Simulation summary

| formula | space group | case | theory | remark | result |
|---|---|---|---|---|---|
| TiSi2 (titanium disilicide) | Cmcm, #63 | C_i-V_Si associate, vacancy on the 4c Si site whose nearest neighbor is Si at 2.51 Å, in a hole beside the vacant site | r2SCAN meta-GGA | - | relaxation volume in a 216-site supercell 4.0 Å³; shortest defect–Si distance 1.82 angstrom; distance from the C defect atom to the center of the vacant site 2.10 angstrom; Q_Bader(C), defect atom -2.41 e |
| Mo in place of an interfacial Ni atom in the NiAl(110)/Ru(0001) coincidence cell | - | Ni-site substitution (most open site), one solute atom every 0.93 nm², 8:15 lattice match of surface cells, rotated 30°, Ru under -0.2% and -2.2% strain | r2SCAN meta-GGA | not checked against measurements; an idealized interface, with no sites tried inside the Ru | segregation energy from substitutional solution in the NiAl bulk (negative when the solute is bound) -0.71 eV |